{"formula": "a-In–Ga–Zn–O with cation ratio In:Ga:Zn = 2:2:1", "case": "O atom (bonded to 1 In, 2 Ga and 1 Zn at 1.88 to 2.14 Å), defect-free, quenched sample 1", "xc": "r2SCAN with semicore states", "remark": "such values missed their lab check; a learned potential made the glass", "¹⁷O QCC (C_Q) [MHz]": 1.97}
{"formula": "elementary step Al(N(CH3)2)3* + RhCl(PF3)2* → Al(N(CH3)2)3Cl* + Rh(PF3)2* on RhAl(110) with mixed Al/Rh termination", "xc": "harmonic transition-state theory on rev-vdW-DF2", "remark": "this method missed its lab check on barriers; the saddle is only one stage's, and another may be higher; a much lower path may exist; DFT didn't follow the whole path", "log10 of the forward rate constant in site⁻¹ s⁻¹ at 200 °C and unit coverages": -11.8, "log10 of the forward rate constant in site⁻¹ s⁻¹ at 300 °C and unit coverages": -7.8, "log10 of the forward rate constant in site⁻¹ s⁻¹ at 400 °C and unit coverages": -4.9, "log10 kb (s⁻¹ per site, unit coverages) at 300 °C": -11.1}